MACE-MPA-0 (machine-learned potential) gives InScN₂ [No. 31] a lowest optical phonon at the zone centre (negative if imaginary) of 93.69 cm⁻¹.